Formula & Space group & System & Functional & Result \\
\hline
H3AlSe3 & P212121 & - & DFT (LDA) & computed E_g 1.53 eV \\
GaBNP & P-6m2 & biaxial ε_∥ = +1.2%, (0001) plane & CHGNet 0.3.0+D3(BJ) (machine-learned potential) & E_strain 5.699 meV/atom; average in-plane stress (tensile positive) 4.540 GPa \\